First-principles data

Q: What does WC give for a (010) slab of orthorhombic NbZr3N3 (Cmcm, no. 63) (9.0 Å film)?
A: The workfunction is 2.72 eV.

Q: What does r²SCAN give for a (110) slab of monoclinic CuMg3Sr (P2_1/m, no. 11) (8.1 Å film)?
A: The workfunction is 3.03 eV.

Task: estimate the HSE result for a (100) slab of orthorhombic NiHfSi3 (Cmmm, no. 65) (5.8 Å film).
Answer: workfunction 4.74 eV

Q: What does r²SCAN give for a (001)-oriented film of Zr3Se4 (about 12 Å thick, with Te for the outermost Se)?
A: The workfunction is 4.62 eV.

Task: estimate the r²SCAN result for a (001) film of Pd3AuSn (about 9 Å thick (on the ordered crystal's own axes), with Ag for the outermost Sn).
Answer: workfunction 5.03 eV

Task: estimate the GGA-PBEsol result for a (010) slab of monoclinic Mo2TiZrC4 (C2/m, no. 12) (7.7 Å film).
Answer: workfunction 3.84 eV

Q: What does GGA-PBEsol give for the (100) surface of NiSe (P42/mnm) (9.6 Å film)?
A: The workfunction is 5.29 eV.

Q: What does r²SCAN give for a (101) slab of tetragonal PtRh4Ti5 (P4/mmm, no. 123) (11.4 Å film)?
A: The workfunction is 3.96 eV.

Q: What does HISS+SOC give for a (010) slab of orthorhombic Au2RhNb2 (Immm, no. 71) (8.0 Å film)?
A: The workfunction is 4.59 eV.

Q: What does r²SCAN+SOC give for the (010) surface of Ca2PdCuAl4 (Amm2) (4.2 Å film)?
A: The workfunction is 3.09 eV.

Task: estimate the GGA-PBEsol result for the (110) surface of Heusler HfPd2Sn (Fm-3m) (11.5 Å film).
Answer: workfunction 4.36 eV

Task: estimate the GGA-PBEsol result for a (100)-oriented film of NiNbAs (about 9 Å thick, with Sb for the outermost As).
Answer: workfunction 4.71 eV

Q: What does GGA-PBEsol give for a (10-10) slab of rhombohedral Pt3Rh (R-3m, no. 166) (7.9 Å film)?
A: The workfunction is 5.52 eV.

Q: What does r²SCAN give for a (010) slab of orthorhombic Fe2C (Pbcm, no. 57) (4.9 Å film)?
A: The workfunction is 4.76 eV.

Task: estimate the GGA-PBEsol result for a (10-11) slab of rhombohedral Mn7Zr6 (R-3m, no. 166) (12.5 Å film).
Answer: workfunction 3.48 eV

Q: What does GGA-PBEsol give for a (001) slab of orthorhombic MoTaB (Cmcm, no. 63) (6.3 Å film)?
A: The workfunction is 3.98 eV.

Q: What does HSE give for a (0001) film of MgAg3 (about 7 Å thick, with Cd for the outermost Ag) (remark: doubtful)?
A: The workfunction is 4.10 eV.

Q: What does GGA-PBEsol give for a (110) slab of tetragonal Ru5Ti4Si (P4/mmm, no. 123) (8.6 Å film)?
A: The workfunction is 4.65 eV.

Q: What does r²SCAN give for a (110) slab of monoclinic Pb6S5 (C2/m, no. 12) (17.6 Å film)?
A: The workfunction is 3.03 eV.

Q: What does GGA-PBEsol give for a (010) slab of orthorhombic Zr3HfN2 (Amm2, no. 38) (11.4 Å film)?
A: The workfunction is 3.36 eV.

Q: What does HISS give for a (100) slab of orthorhombic AuBa2Se (Cmcm, no. 63) (11.3 Å film)?
A: The workfunction is 2.38 eV.

Task: estimate the GGA-PBEsol result for a (001) slab of orthorhombic AlCoRu (Cmcm, no. 63) (6.4 Å film).
Answer: workfunction 4.83 eV

Task: estimate the HSE result for a (110) slab of tetragonal La2AsTe (P4/mmm, no. 123) (9.4 Å film) (remark: doubtful).
Answer: workfunction 2.87 eV

Task: estimate the r²SCAN result for a (100) slab of tetragonal Al2CuAu7 (I4/mmm, no. 139) (8.3 Å film).
Answer: workfunction 4.81 eV

Task: estimate the LDA result for a (110)-oriented film of Pt5Co (about 8 Å thick ({100} on the underlying cubic axes), with Ir for the outermost Co).
Answer: workfunction 5.71 eV

Task: estimate the GGA-PBEsol result for a (010) slab of orthorhombic NiY2Ge6 (Amm2, no. 38) (4.0 Å film).
Answer: workfunction 4.51 eV

Q: What does HSE give for the (11-20) surface of VMoN2 (P-6m2) (4.2 Å film)?
A: The workfunction is 4.04 eV.

Q: What does r²SCAN give for the (110) surface of Hf4PdCu (P4/mmm) (9.0 Å film)?
A: The workfunction is 3.83 eV.

Q: What does rev-vdW-DF2 give for the (001) surface of AgCuAu2Sn2 (Immm) (6.8 Å film)?
A: The workfunction is 4.47 eV.

Q: What does r²SCAN give for a (001) slab of monoclinic Cu4Ru2La3 (C2/m, no. 12) (8.0 Å film)?
A: The workfunction is 3.30 eV.

Q: What does r²SCAN give for a (101) slab of tetragonal Ni5FeMn4 (P4/mmm, no. 123) (10.7 Å film)?
A: The workfunction is 3.88 eV.

Task: estimate the HSE result for a (110) slab of orthorhombic In2Y3Sr (Pmc2_1, no. 26) (4.7 Å film).
Answer: workfunction 3.21 eV